First-principles data

compound	symmetry	case	theory	remark	highest Γ-point phonon frequency [cm^-1]
Zr3Se5Te	P3m1	-	r2SCAN+D3(BJ)	without LO-TO splitting	260
AlLuY2S6	R3	on the lattice of Y2ScAlS6	PBEsol	without LO-TO splitting	359
ScK2CsP2O8	P-3m1	+1.2% uniaxial strain along [11-20]	PBEsol	without LO-TO splitting	1140
Zr4PtCu	I422	-	PBEsol	without LO-TO splitting	243